Computed values

Formula  Symmetry  Case  Theory  Remark  CBM effective mass [m₀]
MnCdBr4  -  2D sheet  PBE+U  doubtful  0.46
InScO3  R3c  -  vdW-DF  -  0.42
Sb2SSeTe  R3m  -  DFT (LDA)  doubtful: the gap is so narrow that the bands may be inverted  0.11
MoSTe  R3m  2D sheet, 1-layer slab  PBE+D3(BJ)  doubtful  0.66